When holes in Ba2LuSbO6 (No. 225) is calculated with r2SCAN + spin-orbit coupling, the maximum PF/τ at 300 K is 41 ×10¹⁰ W/(m K² s), the maximum PF/τ at 600 K is 52 ×10¹⁰ W/(m K² s) and the maximum PF/τ at 900 K is 53 ×10¹⁰ W/(m K² s).